Simulation summary

Calculations on an In atom (bonded to 4 O and 1 H; to 6 O without the defect; 1.88 Å from the defect) at an O vacancy holding two H (charge 0; as two H on metals; the missing O was bonded to 3 In and 1 Ga; nearest metals In at 2.1 Å, Ga at 2.2 Å, In at 2.4 Å, In at 2.4 Å and Ga at 3.7 Å) in amorphous phase of In-Ga-Zn-O with 3:2:1 cation stoichiometry with DFT-r2SCAN (remark: not checked against measurements; a learned potential made the glass; with the core hole its sign may differ) yield an In 1s BE shift (initial state only) vs. mean In BE of the defect-free film of -0.11 eV and an In 1s binding energy shift without final-state effects, relative to the same atom in the absence of the defect of 0.10 eV. Calculations on an In atom (neighbours O at 2.09, 2.21, 2.21, 2.23 and 2.37 Å; H at 1.88 Å; nearest metal Zn at 2.95 Å; 1.88 Å from the defect) at an O vacancy holding one H (charge -1; as H on metal; the missing O was bonded to 2 In, 1 Ga and 1 Zn; nearest metals In at 2.0 Å, In at 2.2 Å, Zn at 2.5 Å, Ga at 3.0 Å and Zn at 3.1 Å) in amorphous phase of In-Ga-Zn-O with 2:1:3 cation stoichiometry with DFT-r2SCAN (remark: not checked against measurements; a learned potential made the glass; metals trap two of the electrons, and in HSE06 such forms are almost never as stable as charge +1; without the cell's charged background, about 0.2 eV higher per unit of positive charge; with the core hole its sign may differ) yield an In 1s BE shift (initial state only) vs. mean In BE of the defect-free film of 0.24 eV and an In 1s binding energy shift without final-state effects, relative to the same atom in the absence of the defect of 0.29 eV. Calculations on an In atom (bonded to 5 O; 2.58 Å from the defect) at interstitial H (charge -1; as a hydroxyl; nearest metals Ga at 2.5 Å, Ga at 2.5 Å, In at 2.6 Å, In at 2.7 Å and In at 2.8 Å) in amorphous phase of In-Ga-Zn-O with 4:1:1 cation stoichiometry with DFT-r2SCAN (remark: not checked against measurements; a learned potential made the glass; the structure isn't a minimum in HSE06; metals trap two of the electrons, and in HSE06 such forms are almost never as stable as charge +1; without the cell's charged background, about 0.2 eV higher per unit of positive charge; with the core hole its sign may differ) yield an In 1s BE shift (initial state only) vs. mean In BE of the defect-free film of 0.45 eV and an In 1s binding energy shift without final-state effects, relative to the same atom in the absence of the defect of 0.41 eV. Calculations on an In atom (neighbours O at 2.10, 2.12, 2.13 and 2.23 Å; H at 1.84 Å; nearest metal In at 3.14 Å; 1.84 Å from the defect) at interstitial H (charge -1; as H on metal; nearest metals In at 1.8 Å, In at 2.0 Å, In at 3.1 Å, In at 3.2 Å and In at 3.2 Å) in amorphous In2O3 (a-In2O3) with DFT-r2SCAN (remark: not checked against measurements; a learned potential made the glass; usually not the lowest form at this charge; without the cell's charged background, about 0.2 eV higher per unit of positive charge; with the core hole its sign may differ) yield an In 1s BE shift (initial state only) vs. mean In BE of the defect-free film of -0.03 eV and an In 1s binding energy shift without final-state effects, relative to the same atom in the absence of the defect of -0.19 eV. With DFT-r2SCAN, we obtain for an In atom (bonded to 5 O; to 6 O without the defect; 2.50 Å from the defect) at an O vacancy (charge 0; the missing O was bonded to 2 In and 2 Zn; nearest metals In at 1.5 Å, Zn at 1.9 Å, Zn at 2.4 Å, In at 2.5 Å and Zn at 2.9 Å) in indium zinc oxide (amorphous, 1 In per 2 Zn) (remark: not checked against measurements; a learned potential made the glass; includes a lasting rearrangement of the glass; with the core hole its sign may differ) an In 1s BE shift (initial state only) vs. mean In BE of the defect-free film of 0.36 eV and an In 1s binding energy shift without final-state effects, relative to the same atom in the absence of the defect of 0.38 eV.